amorphous oxide with a metal composition of In:Ga:Zn = 4:2:3, Zn atom (with a share of the trapped electrons; neighbours O at 1.96, 2.02 and 2.04 Å; nearest metal In at 2.63 Å; 2.3 Å from the defect) at interstitial H (charge -1; as a hydroxyl; nearest metals Zn at 2.3 Å, Zn at 2.3 Å, Zn at 2.5 Å, In at 2.7 Å and In at 3.1 Å) by r²SCAN (remark: not checked against measurements; a learned potential made the glass; it may ionize in a larger cell; metals trap two of the electrons, and in HSE06 such forms are almost never as stable as charge +1; without the cell's charged background, about 0.2 eV higher per unit of positive charge; with the core hole its sign may differ) → Zn 1s binding energy shift in the initial-state approximation, relative to the Zn mean in the pristine film 0.82 eV, Zn 1s binding energy shift in the initial-state approximation, relative to the same atom without the defect 0.53 eV